formula, symmetry, system, method, E_em(Mn²⁺) from r²SCAN+U [eV]
magnesium aluminum oxide Mg25Al2O28, R-3m, -, "r²SCAN+U, scaled to measurement", 1.76
Mg2HgS2Br2, C2/m, -, "r²SCAN+U, scaled to measurement", 1.72
Mg3ZnN2F2, Imm2, -, "r²SCAN+U, scaled to measurement", 1.70
clinopyroxene CaZnGe2O6, -, -, "r²SCAN+U, scaled to measurement", 1.84
ZnSb2F8, C2/m, -, "r²SCAN+U, scaled to measurement", 2.10
Li2Ag4Ca3Mg3F18, P4/mmm, ion: Mn2+, "r²SCAN+U, scaled to measurement", 2.17
NaSrWReO8, I-4, ion: Mn2+, "r²SCAN+U, scaled to measurement", 2.53
MgZnSiO4, Imma, "ion: Mn2+, site: Mg", "r²SCAN+U, scaled to measurement", 1.69
Zn2SiO4, I-42d, -, "r²SCAN+U, scaled to measurement", 2.32
Zn2TiGeN4, I-4, -, "r²SCAN+U, scaled to measurement", 2.15
Lu3Mg2GaGe2O12, I41/a, -, "r²SCAN+U, scaled to measurement", 2.24
MgBe2(PO4)2, P-3c1, -, "r²SCAN+U, scaled to measurement", 2.26